formula & symmetry & system & method & remark & result \\
\hline
ordered Cd$_{0.5}$Zn$_{0.5}$S$_{0.25}$Se$_{0.75}$ & Pm & - & GLLB-SC & - & computed band gap E$_g$ 1.87 eV \\
ordered Mg$_{0.5}$Zn$_{0.5}$O & P3m1 & P3m1 chemical order, 12% hetero-pairs & DFT-PBE & - & volume per atom 12.3 Å^3/atom \\
Rb2Sr8Si3S5 & Fmm2 & - & MACE-MPA-0 (machine-learned potential) & - & ΔH$_f$ -0.99 eV per atom \\
Ni$_3$RuSi$_8$ & Cmmm & - & PET-OMat-S (machine-learned potential) & - & Voigt–Reuss–Hill shear modulus 38.94 GPa; E$_{Hill}$ 108.0 GPa \\
ordered TiS$_{0.25}$Se$_{1.5}$Te$_{0.25}$ & P3m1 & in the Hf$_4$SSe$_6$Te lattice & rev-vdW-DF2 & doubtful & mean density of states in a window of roughly ±0.4 eV centred on E$_F$ 0.371 states/eV per atom \\
In$_2$Zn$_3$GeO$_8$ & Cm & - & mBJ & - & CBM effective mass 0.34 mₑ \\
Ge2SSe & Pmn21 & -1.2% biaxial strain in the (010) plane & DFT (LDA) & - & volume per atom 19.8 Å^3/atom \\
ordered LiTa$_{0.5}$Nb$_{0.5}$O$_3$ & R-3 & [11-20], [1-100] shear strain component = +3% & DFT-PBE & - & average distance from each atom to its closest neighbor 1.992 Å; distance from lithium to the closest atom in its first coordination shell 1.999 Å; longest Li bond length in the first coordination shell 2.030 Å \\